| compound | space group | case | theory | result |
|---|---|---|---|---|
| NiGa2Cl8 | C2/c | - | r2SCAN+U+rVV10 | elastic constant C44 8.2 GPa; elastic constant C55 14.5 GPa; elastic constant C66 8.0 GPa; elastic constant C15 -9.6 GPa; elastic constant C25 -0.4 GPa; elastic constant C35 -7.6 GPa |
| La3AsO3 | C2/m | - | HSE06 hybrid DFT | calculated E_gap 1.7 eV |
| Sn5SbSe4 | I4/m | tin-119 Mössbauer spectra | r2SCAN+rVV10 | mean isomer shift δ with respect to CaSnO3 or SnO2 3.38 mm/s |
| AgCuScSe3 | Cmcm | - | HSE06 hybrid DFT | calculated E_gap 0.0 eV |
| LiMgHf2Rh4 | R-3m | - | r2SCAN meta-GGA | N(E_F) 0.34 per eV per atom |
| C9H5N | P-1 | - | r2SCAN+rVV10 | formation energy 0.3 eV atom⁻¹ |
| Sc3Mg3PdGe2 | P-62m | - | r2SCAN meta-GGA | 400–700 nm absorption cross section per volume of a sphere in water in the small-particle limit 15 μm²/μm³; 700–1350 nm absorption cross section per volume of a sphere in water in the small-particle limit 5.3 μm²/μm³ |
| SrVGe3 | P63/mmc | - | r2SCAN meta-GGA | max. atomic-sphere spin moment m_s 0.80 μB; energy of the lowest competing magnetic order relative to the lowest altermagnetic order -2.9 meV per magnetic atom |
| C3H11IN2 | P21/c | - | r2SCAN+rVV10 | electron effective mass m_n* (density of states) 4.4 m0; 300 K effective density of conduction-band states N_C 2.3e+20 per cm³; gap to the next-higher conduction band 0.00 eV; m_h 4.1 m0; density of states effective mass of holes 10 m0; N_V (300 K) 7.9e+20 per cm³ |
| Na2OsF6 | P-31m | - | r2SCAN meta-GGA | shortest Os–F distance 1.95 Å; shortest Na–F distance 2.28 Å |
| TlNpSnBr6 | P-31c | - | r2SCAN+rVV10 | splitting between the top valence band and the next same-spin band 0.00 eV; absolute VBM↑–VBM↓ separation 0.78 eV |
| Rb4InNp3S8 | R-3m | - | HSE06 hybrid DFT | calculated E_gap 0.3 eV |
| Mn2Al4Si5O18 | Cccm | - | r2SCAN+U | ⟨μ_spin(Mn)⟩ including induced moments 5 μB |
| BaYMnSe4 | P-1 | - | HSE06 hybrid DFT | calculated E_gap 1.0 eV |
| Zr2Fe3Ir | R-3m | - | r2SCAN meta-GGA | 400–700 nm absorption cross section per volume of a sphere in water in the small-particle limit 12 μm²/μm³; 700–1350 nm absorption cross section per volume of a sphere in water in the small-particle limit 3.6 μm²/μm³ |
| Cs4Ni3F10 | Cmce | - | r2SCAN+U | splitting between the top valence band and the next same-spin band 0.01 eV |
| ScNb2Al4 | I4/mmm | - | r2SCAN meta-GGA | average interband contribution to Im(ε) in the 800–2500 nm range 31 |
| AgMgCrF6 | P-31c | - | r2SCAN+U | total magnetic moment per atom 0.3 Bohr magnetons per atom |
| CaPaUS6 | P-31c | - | r2SCAN+rVV10 | E_hull 78 meV/atom; atomisation energy per atom 5.51 eV atom⁻¹; crystal density 4.85 g cm⁻³; E_form (SOC) -1.799 eV atom⁻¹ |
| Ir2InAl | P4/mmm | - | r2SCAN meta-GGA | N(E_F) 0.32 per eV per atom |
| C16H12Br2F2S2 | P-1 | - | r2SCAN+rVV10 shifted to the HSE06 gap | refractive index n at 21° from [100] (λ = 589 nm) 1.70; refractive index at 54° from [001] at a wavelength of 589 nm 1.98; refractive index at 36° from [001] at a wavelength of 589 nm 2.07 |
| bismuth sulfide | R-3c | - | r2SCAN+rVV10 | ΔE(VB1–VB2) 0.24 eV |
| Mg2ZrZn | P4mm | - | r2SCAN meta-GGA | shortest Mg–Zn distance 2.82 Å; shortest Zr–Zn distance 2.87 Å; nearest-neighbour spacing d(Mg–Mg) 3.13 Å |
| As2P | P1 | - | r2SCAN meta-GGA | cell volume per atom 23 Å³ per atom |
| Sc2Zn5Sn | Cmcm | - | r2SCAN meta-GGA | CIELAB lightness L* 77; CIELAB a* (+ red, − green) 3; color parameter b* 2; C* value in CIELAB color space 4 |
| SrSnIrO6 | P-31c | - | r2SCAN meta-GGA | compression modulus 98 GPa |
| RbBa2PuO6 | P21/c | - | r2SCAN meta-GGA | formation energy -2.7 eV atom⁻¹ |
| BaIrPtGa2 | P4/nmm | - | r2SCAN meta-GGA | density of states at the Fermi level with spin-orbit coupling 0.44 per eV per atom |
| C9H10EuN3O9 | P-1 | - | r2SCAN+rVV10 | E_hull 159 meV/atom; atomisation energy per atom 5.05 eV atom⁻¹; crystal density 2.36 g cm⁻³ |
| WNi3 | Pmmn | - | r2SCAN meta-GGA | nearest-neighbour spacing d(Ni–Ni) 2.47 Å; shortest W–Ni distance 2.49 Å |
| Cu8Au3 | C2/m | - | r2SCAN meta-GGA | cell volume per atom 13 Å³ per atom |
| CsRb2NpF6 | C2/m | - | r2SCAN+U | total magnetic moment per atom 0.4 Bohr magnetons per atom |